Simulation summary

- bare Cu(111), surface Cu atom (bonded to 9 Cu, and to Cl and W of the adsorbate; 0.1 Å above the adsorbate-free surface's top heavy atom; one of 3 alike) beside the adsorbed product of the step WCl5 → WCl4* + Cl*, coverage 1.14 per nm²: r²SCAN+rVV10 (remark: may be in another magnetic state; the product may have lower forms) shortest bond length Cu-Cu 2.47 Å, longest bond length Cu-Cu 2.64 Å, bond length Cu-Cl (to the adsorbate) 2.44 Å, bond length Cu-W (to the adsorbate) 3.05 Å